First-principles data

At the HSE06 level, Hf0.5Zr0.5O2 in the tetragonal P42/nmc phase with 3.12% yttrium and 3.12% tantalum substitution on the cation sublattice (σ = 0, single SQS configuration, Hf15Zr15YTaO64) (remark: not checked against measurements) shows an ε∞ (mean) of 4.59. At the PBEsol level, the tetragonal (P42/nmc) phase of ZrO2 doped with La on 18.8% of cation sites, with 4.69% of the O sites vacant for charge compensation (σ = 0, single SQS configuration, Zr26La6O61) (remark: not checked against measurements; the tetragonal cell is distorted, and is tetragonal only on average; nearer to cubic than to tetragonal) shows an ε∞ (mean) of 5.36. According to HSE06, the tetragonal (P42/nmc) phase of HfO2 doped with In on 6.25% of cation sites, with 1.56% of the O sites vacant for charge compensation (σ = 0, single SQS configuration, Hf30In2O63) (remark: not checked against measurements; the tetragonal cell is distorted, and is tetragonal only on average) has an ε∞ (mean) of 4.39. According to PBEsol, tetragonal (P42/nmc) HfO2 with Sn on 6.25% of the cation sites (stress-free, one quasi-random Hf30Sn2O64 cell) (remark: not checked against measurements) has an ε∞ (mean) of 5.13. At the LDA level, HfO2:Te (3.12 cat%) in the monoclinic P21/c phase (σ = 0, single SQS configuration, Hf31TeO64) (remark: not checked against measurements) shows an ε∞ (mean) of 5.06. At the r2SCAN level, the tetragonal (P42/nmc) phase of ZrO2 doped with Y on 6.25% of cation sites, with 1.56% of the O sites vacant for charge compensation (Zr30Y2O63 SQS supercell, one configuration, matched to the polar phase's (111) plane at -2% biaxial strain, own lowest-energy orientation) (remark: not checked against measurements; the tetragonal cell is distorted, and is tetragonal only on average) shows an ε∞ (mean) of 4.97. At the LDA level, tetragonal (P42/nmc) ZrO2 with Y on 3.12% of the cation sites and F on 1.56% of the anion sites (stress-free, one quasi-random Zr31YO63F cell) (remark: not checked against measurements) shows an ε∞ (mean) of 5.52. At the LDA level, the tetragonal (P42/nmc) phase of Hf0.5Zr0.5O2 doped with Sr on 3.12% of cation sites, with 1.56% of the O sites vacant for charge compensation (σ = 0, single SQS configuration, Zr16Hf15SrO63) (remark: not checked against measurements) shows an ε∞ (mean) of 5.35. According to HSE06, ZrO2:Ce (12.5 cat%) in the monoclinic P21/c phase (σ = 0, single SQS configuration, Zr28Ce4O64) (remark: not checked against measurements) has an ε∞ (mean) of 4.61. According to r2SCAN+rVV10, polar o-ZrO2 co-doped on the cation sublattice with La (12.5%) and Nb (12.5%) (σ = 0, single SQS configuration, Zr24La4Nb4O64) (remark: not checked against measurements; the polar phase is strongly distorted; the cell is held, and may deform if free) has an ε∞ (mean) of 5.08. According to HSE06, polar orthorhombic (Pca21) ZrO2 with La on 3.12% of the cation sites and Cl on 1.56% of the anion sites (stress-free, one quasi-random Zr31LaO63Cl cell) (remark: not checked against measurements) has an ε∞ (mean) of 4.69. At the r2SCAN+rVV10 level, polar orthorhombic ZrO2 (space group Pca2_1) with 12.5% of the cations replaced by V and 6.25% of the anions replaced by N (σ = 0, single SQS configuration, Zr28V4O60N4) (remark: not checked against measurements; the polar phase is strongly distorted; a more distorted form of the stress-free polar phase is lower) shows an ε∞ (mean) of 5.40. At the LDA level, tetragonal (P42/nmc) ZrO2 with Ta on 3.12% of the cation sites and N on 1.56% of the anion sites (stress-free, one quasi-random Zr31TaO63N cell) (remark: not checked against measurements) shows an ε∞ (mean) of 5.68. At the r2SCAN+rVV10 level, P21/c HfO2 with 9.38% of the cations replaced by Be, charge-balanced by O vacancies at 4.69% site concentration (σ = 0, single SQS configuration, Hf29Be3O61) (remark: not checked against measurements) shows an ε∞ (mean) of 4.34. According to r2SCAN, the tetragonal (P42/nmc) phase of HfO2 doped with Co on 6.25% of cation sites, with 3.12% of the O sites vacant for charge compensation (σ = 0, single SQS configuration, Hf30Co2O62) (remark: not checked against measurements; the tetragonal cell is distorted, and is tetragonal only on average) has an ε∞ (mean) of 4.68. According to r2SCAN+rVV10, Sn-doped tetragonal HfO2 (P42/nmc) with 6.25% of the cation sites substituted (Hf30Sn2O64 SQS supercell, one configuration, matched to the polar phase's (111) plane at +2% biaxial strain, own lowest-energy orientation) (remark: not checked against measurements; the tetragonal cell is distorted, and is tetragonal only on average) has an ε∞ (mean) of 4.68. According to HSE06, monoclinic (P21/c) Hf0.5Zr0.5O2 with Ce on 9.38% of the cation sites (stress-free, one quasi-random Zr15Hf14Ce3O64 cell) (remark: not checked against measurements) has an ε∞ (mean) of 4.48. At the PBEsol level, tetragonal (P42/nmc) HfO2 with In on 6.25% of the cation sites and compensating vacancies on 1.56% of the O sites (clamped to the polar phase's (001) plane at 0% biaxial strain, in its own lowest orientation, one quasi-random Hf30In2O63 cell) (remark: not checked against measurements; the tetragonal cell is distorted, and is tetragonal only on average) shows an ε∞ (mean) of 5.09. According to r2SCAN+rVV10, monoclinic ZrO2 (P21/c) with compensating vacancies on 1.56% of the O sites and 6.25 cat.% Al successively filling adjacent cation planes perpendicular to the b axis of the polar phase (supercell of Zr30Al2O63, σij = 0 for all components) (remark: not checked against measurements) has an ε∞ (mean) of 4.74. At the r2SCAN level, (Gd, Nb) co-doped monoclinic HfO2 (P21/c) with 3.12% Gd and 3.12% Nb on the cation sites (σ = 0, single SQS configuration, Hf30GdNbO64) (remark: not checked against measurements) shows an ε∞ (mean) of 4.60. According to LDA, monoclinic (P21/c) ZrO2 with Ga on 12.5% of the cation sites and Ta on 12.5% of the cation sites (stress-free, one quasi-random Zr24Ga4Ta4O64 cell) (remark: not checked against measurements) has an ε∞ (mean) of 5.35. At the r2SCAN+rVV10 level, the tetragonal (P42/nmc) phase of Hf0.5Zr0.5O2 doped with Ga on 6.25% of cation sites, with 1.56% of the O sites vacant for charge compensation (Hf15Zr15Ga2O63 SQS supercell, one configuration, matched to the polar phase's (111) plane at +2% biaxial strain, own lowest-energy orientation) (remark: not checked against measurements; the tetragonal cell is distorted, and is tetragonal only on average) shows an ε∞ (mean) of 4.81. At the HSE06 level, tetragonal (P42/nmc) ZrO2 with Be on 6.25% of the cation sites and compensating vacancies on 3.12% of the O sites (stress-free, one quasi-random Zr30Be2O62 cell) (remark: not checked against measurements; the tetragonal cell is distorted, and is tetragonal only on average) shows an ε∞ (mean) of 4.52. At the LDA level, HfO2 in the monoclinic P21/c phase with Si on 6.25% of cation sites, the dopants occupying adjacent cation planes in turn, planes perpendicular to the polar-phase b axis (supercell of Hf30Si2O64, σij = 0 for all components) (remark: not checked against measurements) shows an ε∞ (mean) of 4.89. At the HSE06 level, polar o-Hf0.5Zr0.5O2 co-doped on the cation sublattice with Lu (3.12%) and Ta (3.12%) (σ = 0, single SQS configuration, Hf15Zr15LuTaO64) (remark: not checked against measurements) shows an ε∞ (mean) of 4.56. At the PBEsol level, tetragonal (P42/nmc) Hf0.5Zr0.5O2 with Sc on 6.25% of the cation sites and compensating vacancies on 1.56% of the O sites (clamped to the polar phase's (111) plane at +2% biaxial strain, in its own lowest orientation, one quasi-random Hf15Zr15Sc2O63 cell) (remark: not checked against measurements; the tetragonal cell is distorted, and is tetragonal only on average) shows an ε∞ (mean) of 5.27. At the r2SCAN level, monoclinic (P21/c) ZrO2 with La on 6.25% of the cation sites and compensating vacancies on 1.56% of the O sites (stress-free, one quasi-random Zr30La2O63 cell) (remark: not checked against measurements) shows an ε∞ (mean) of 4.82. According to PBEsol, monoclinic (P21/c) HfO2 with Y on 12.5% of the cation sites and compensating vacancies on 3.12% of the O sites, with the dopants filling adjacent cation planes in turn, normal to the polar phase's a axis (supercell of Hf28Y4O62, σij = 0 for all components) (remark: not checked against measurements) has an ε∞ (mean) of 4.80. At the HSE06 level, polar o-HfO2 co-doped on the cation sublattice with In (6.25%) and Nb (6.25%) (σ = 0, single SQS configuration, Hf28In2Nb2O64) (remark: not checked against measurements) shows an ε∞ (mean) of 4.50. According to HSE06, polar orthorhombic (Pca21) HfO2 with V on 6.25% of the cation sites and N on 3.12% of the anion sites (stress-free, one quasi-random Hf30V2O62N2 cell) (remark: not checked against measurements) has an ε∞ (mean) of 4.55. According to r2SCAN+rVV10, monoclinic (P21/c) HfO2 with Sn on 12.5% of the cation sites (stress-free, one quasi-random Hf28Sn4O64 cell) (remark: not checked against measurements) has an ε∞ (mean) of 4.56. According to PBEsol, dual cation-doped m-HfO2 (P21/c) with Gd on 12.5% and Ti on 6.25% of cation sites and charge-compensating vacancies on 3.12% of O sites (σ = 0, single SQS configuration, Hf26Gd4Ti2O62) (remark: not checked against measurements) has an ε∞ (mean) of 4.95.